{"compound": "a-InGaZnO4 cooled at a rate of 3 × 10¹² K/s", "system": "O atom (bonded to 2 In and 1 Ga at 1.85 to 2.21 Å), non-defective cell, melt-quench realization 8", "method": "r2SCAN meta-GGA", "remark": "such values missed their lab check; a learned potential made the glass", "quadrupole coupling C_Q of ¹⁷O [MHz]": 5.71, "field-gradient asymmetry η": 0.23}